{"formula": "bare Ru(0001)", "case": "HfCl4 adsorbed on a full inhibitor layer of butylsilane (bound by SiH3(nBu) → SiC4H10* + H2; 6.3 per nm²), less one molecule per cell,, 1.57 nm² cell", "xc": "optB88-vdW//r2SCAN+rVV10", "remark": "not checked against measurements; the reference layer relaxed to a lower form", "ΔE_ads for the molecularly adsorbed state (negative = stable) [eV]": -0.53}
{"formula": "clean TiN(100) surface", "case": "bis(ethylcyclopentadienyl)ruthenium adsorbed on a full inhibitor layer of butylsilane (bound by SiH3(nBu) → SiC4H11* + ½ H2; 5.6 per nm²), in-plane cell area 1.78 nm²", "xc": "rev-vdW-DF2//r2SCAN+rVV10", "remark": "not checked against measurements", "ΔE_ads for the molecularly adsorbed state (negative = stable) [eV]": -0.42}
{"formula": "bare W(110)", "case": "tetrakis(dimethylamido)hafnium adsorbed on a full inhibitor layer of tris(dimethylamino)(methyl)silane (bound by SiMe(NMe2)3 → SiC5H15N2* + C2H6N*; 1.3 per nm²), less one molecule per cell,, 1.48 nm² cell", "xc": "optB88-vdW//r2SCAN+rVV10", "remark": "not checked against measurements", "ΔE_ads for the molecularly adsorbed state (negative = stable) [eV]": -1.70}
{"formula": "amorphous Al2O3 with 7.2 F per nm²", "case": "tricarbonyl(trimethylenemethane)ruthenium adsorbed on a full inhibitor layer of (dimethylamino)trimethylsilane (bound by SiMe3(NMe2) → SiMe3(NMe2)*; 0.9 per nm²), 1.11 nm² cell", "xc": "rev-vdW-DF2//r2SCAN+rVV10", "remark": "not checked against measurements; one patch of a glass that a learned potential made; the slab has a lower form", "ΔE_ads for the molecularly adsorbed state (negative = stable) [eV]": -0.73}
{"formula": "clean Cu(111)", "case": "Co(CO)3(NO) adsorbed on a full inhibitor layer of aniline (bound by aniline → C6H6N* + ½ H2; 5.4 per nm²), in-plane cell area 1.48 nm²", "xc": "r2SCAN+rVV10", "remark": "not checked against measurements", "ΔE_ads for the molecularly adsorbed state (negative = stable) [eV]": -0.29}
{"formula": "hydroxylated monoclinic HfO2(-111), with 2.3 terminal OH and 2.3 bridging OH per nm²", "case": "tricarbonyl(2,3-dimethylbutadiene)ruthenium adsorbed, 1.31 nm² cell", "xc": "rev-vdW-DF2//r2SCAN+rVV10", "remark": "not checked against measurements", "ΔE_ads for the molecularly adsorbed state (negative = stable) [eV]": -0.81}
{"formula": "hydroxylated monoclinic ZrO2(-111), with 4.5 bridging OH per nm², carrying the product of O-H* + Mo(NMe2)4 → O-Mo(NMe2)3* + HNMe2", "case": "H2 adsorbed, in-plane cell area 1.33 nm²", "xc": "optB88-vdW//r2SCAN+rVV10", "remark": "not checked against measurements; a bond of the adsorbed molecule is much longer than in the gas; includes a rearrangement of the surface; the precursor's own reaction is doubtful", "ΔE_ads for the molecularly adsorbed state (negative = stable) [eV]": -0.14}
{"formula": "bare Mo(110)", "case": "Mo(CO)6 adsorbed on a full inhibitor layer of butyltrihydroxysilane (bound by Si(nBu)(OH)3 → SiC4H11O3* + ½ H2; 5.2 per nm²), 1.54 nm² cell", "xc": "rev-vdW-DF2//r2SCAN+rVV10", "remark": "not checked against measurements; the reference layer relaxed to a lower form", "ΔE_ads for the molecularly adsorbed state (negative = stable) [eV]": -0.33}
{"formula": "amorphous Si3N4 with 4.3 NH2 and 4.3 NH per nm²", "case": "HfCl4 adsorbed on a full inhibitor layer of (3-aminopropyl)triethoxysilane (bound by APTES → SiC9H22NO3* + H*; 1.7 per nm²), less one molecule per cell,, 1.16 nm² cell", "xc": "optB88-vdW//r2SCAN+rVV10", "remark": "not checked against measurements; one patch of a glass that a learned potential made; the slab has a lower form", "ΔE_ads for the molecularly adsorbed state (negative = stable) [eV]": -2.35}
{"formula": "clean Co(0001)", "case": "dicarbonyl(cyclopentadienyl)cobalt adsorbed on a full inhibitor layer of (dimethylamino)trimethylsilane (bound by SiMe3(NMe2) → SiC5H14N* + ½ H2; 2.0 per nm²), less one molecule per cell,, in-plane cell area 1.47 nm²", "xc": "optB88-vdW//r2SCAN+rVV10", "remark": "not checked against measurements", "ΔE_ads for the molecularly adsorbed state (negative = stable) [eV]": -2.72}
{"formula": "α-cristobalite SiO2(101) with 4.9 Si-H per nm²", "case": "(cyclopentadienyl)tris(dimethylamido)hafnium adsorbed, 1.63 nm² cell", "xc": "r2SCAN+rVV10", "remark": "not checked against measurements", "ΔE_ads for the molecularly adsorbed state (negative = stable) [eV]": -0.64}
{"formula": "wurtzite-structure (B4) CoO(0001) with 5.7 bridging OH per nm², standing in for the native oxide of cobalt", "case": "MoCl5 adsorbed on a full inhibitor layer of 3-hexyne (bound by hexyne + H* → C6H11*; 2.8 per nm²), less one molecule per cell,, in-plane cell area 1.40 nm²", "xc": "optB88-vdW//r2SCAN+rVV10", "remark": "not checked against measurements; includes a rearrangement of the surface; this method nearly closes the oxide's gap", "ΔE_ads for the molecularly adsorbed state (negative = stable) [eV]": -2.81}
{"formula": "amorphous MoO₃ slab with a surface OH density of 4.1 per nm², modeling the native oxide on molybdenum", "case": "Mo(C6H6)2 adsorbed, in-plane cell area 1.46 nm²", "xc": "HSE06-D3(BJ)//r2SCAN+rVV10", "remark": "not checked against measurements; a structure isn't fully relaxed; one patch of a glass that a learned potential made", "ΔE_ads for the molecularly adsorbed state (negative = stable) [eV]": -2.24}
{"formula": "bare W₂N(001) with the tetragonal β-Mo₂N structure", "case": "MoO2Cl2 adsorbed on a full inhibitor layer of (dimethylamino)trimethylsilane (bound by SiMe3(NMe2) → SiC5H14N* + ½ H2; 2.0 per nm²), less one molecule per cell,, in-plane cell area 1.46 nm²", "xc": "rev-vdW-DF2//r2SCAN+rVV10", "remark": "not checked against measurements; a better pose may have been missed; its electronic state is in doubt; the slab has a lower form", "ΔE_ads for the molecularly adsorbed state (negative = stable) [eV]": -5.15}
{"formula": "bare c-TaN(100) (distorted)", "case": "bis(dimethylamino)dimethylsilane adsorbed, in-plane cell area 1.54 nm²", "xc": "r2SCAN+rVV10", "remark": "not checked against measurements; a structure isn't fully relaxed; the ideal slab's distortion is peculiar to this cell", "ΔE_ads for the molecularly adsorbed state (negative = stable) [eV]": -2.52}
{"formula": "amorphous Ta₂O₅ with 4.7 OH/nm²", "case": "H2 adsorbed on a full inhibitor layer of ethanol (bound by EtOH + OH* → C2H5O* + H2O; 4.7 per nm²), in-plane cell area 1.27 nm²", "xc": "rev-vdW-DF2//r2SCAN+rVV10", "remark": "r2SCAN+rVV10 missed its lab check on layers' densities and losses; one patch of a glass that a learned potential made; the slab has a lower form", "ΔE_ads for the molecularly adsorbed state (negative = stable) [eV]": -0.08}